First-principles data

Calculations on Mg₆InGa₅ (space group C2/m) with GGA-PBEsol yield a formation energy of -0.13 eV per atom.

With GAM, we obtain for YZn₂Al₂ (space group I4/mmm) a density of states within about 0.4 eV of the Fermi level of 0.251 states/eV per atom, a shear modulus (Hill average) of 55.71 GPa, a Young's modulus (Hill average) of 138.5 GPa, an elastic constant C11 of 127.6 GPa, an elastic constant C12 of 68.30 GPa and an elastic constant C13 of 70.19 GPa.

With AM05, we obtain for a P atom occupying a N lattice site (P_{N}) in Ba₂RhAgN (space group P4/mmm) (site fraction 1/6) a density of states within about 0.4 eV of the Fermi level of 0.426 states/eV per atom.

With r²SCAN+SOC, we obtain for La substituting for Sr (14-fold site) in Sr5Al6 (space group P-6m2) (1 in 20) a density of states within about 0.4 eV of the Fermi level of 0.537 states/eV per atom.

With r²SCAN, we obtain for a (10-10)-oriented FeCoSi surface (space group P-62m) (thickness t = 20.3 Å) a work function of 4.49 eV.

Calculations on a 2D form of Mo₃S₂Se₄ (space group Cm) (2 layers thick) with HSE06+D3(BJ) (remark: doubtful) yield an ionization energy of 5.15 eV.

With optB86b-vdW, we obtain for Ta substituting for W in VWCr2 (space group P4/mmm) (1 in 8) a density of states within about 0.4 eV of the Fermi level of 0.665 states/eV per atom.

With GGA-PBEsol, we obtain for a (101)-oriented InGa₂Te₄ surface (space group I-42m) (thickness t = 16.3 Å) a density of states within about 0.2 eV of the Fermi level of 0.457 states/eV per atom.

With LDA, we obtain for ordered W₀.₈Mo₀.₂C (space group P-6m2) a density of states within about 0.4 eV of the Fermi level of 0.177 states/eV per atom.

Calculations on a Ge atom occupying an Al lattice site (Ge_{Al}) in YIrAl₄Si₂ (space group P4/mmm) (site fraction 1/16) with r²SCAN yield a substitution energy of 1.08 eV.

With r²SCAN, we obtain for a (010)-oriented AgCu₆ surface (space group Immm) (thickness t = 8.7 Å) a surface energy of 1.58 J/m².

With r²SCAN, we obtain for a thin film exposing the (11-20) face of MgYPt₄Al₂ (approximately 9 Å thick, indexed in the unit cell of the ordered structure) a density of states within about 0.2 eV of the Fermi level of 0.402 states/eV per atom.

Calculations on Hf substituting for Ti (site 2 of 4) in Ti5NbC3 (space group C2/m) (1 in 20) with MS0 yield a density of states within about 0.4 eV of the Fermi level of 0.562 states/eV per atom.

Calculations on a (101)-oriented MoCr₈ surface (space group I4/mmm) (thickness t = 8.1 Å) with LDA yield a density of states within about 0.2 eV of the Fermi level of 1.090 states/eV per atom.

With r²SCAN, we obtain for a Ta atom occupying a Mg lattice site (Ta_{Mg}) in MgO₂ (space group Pa-3) (site fraction 1/8) (remark: doubtful: two programs disagree under PBEsol) a substitution energy of -1.66 eV.

With DD-r²SCANH, we obtain for a Mn atom occupying an Al lattice site (Mn_{Al}) in 2H-CuAlO₂ (space group P6₃/mmc) (site fraction 1/8) (remark: doubtful: the run may have ended in a false, metastable or unconverged electronic or spin state) a calculated widest gap near the Fermi level of 1.692 eV and a calculated gap between filled and empty levels of 1.692 eV.

Calculations on a neutral missing Cs atom (v_{Cs}) in Cs₂RhF₄Cl₂ (space group I4/mmm) (36-site supercell) with r²SCAN+D3(BJ) yield a net spin moment of the cell of 5 μB and a largest spin moment on one atom of 0.757 μB.

With HSE, we obtain for a (010)-oriented SnSi₃C surface (space group Imm2) (thickness t = 7.5 Å) a density of states within about 0.2 eV of the Fermi level of 0.116 states/eV per atom.

With r²SCAN, we obtain for an In atom occupying a Fe lattice site (In_{Fe}) in Rb₂FeSe₂O₆ (space group R-3m) (site fraction 1/4) a substitution energy of 0.89 eV.

With vdW-DF3-opt2, we obtain for a Ru atom occupying a Cd lattice site (Ru_{Cd}) in CdSiP₂ (space group I-42d) (site fraction 1/8) a substitution energy of 1.26 eV.

With HSE, we obtain for Sc₄N₂Se₃ (space group C2/m) a calculated widest gap near the Fermi level of 2.294 eV and a calculated gap between filled and empty levels of 2.294 eV.

Calculations on an As atom occupying a Si lattice site (As_{Si}) (site 2 of 2) in 4H-SiC (space group P6₃mc) (site fraction 1/16) with r²SCAN yield a substitution energy of 3.78 eV.

Calculations on a neutral missing As atom (v_{As}) (site 3 of 6) in InAl₂As₃ (space group P3m1) (pure-element reservoirs, 36-atom supercell) with HSE (remark: doubtful: it includes the strain energy of another functional's geometry) yield a formation energy of 4.71 eV.

Calculations on a (10-10)-oriented Hf₃PtAl₃Ge₂ surface (space group P-62m) (thickness t = 17.6 Å) with HSE12s yield a work function of 3.64 eV.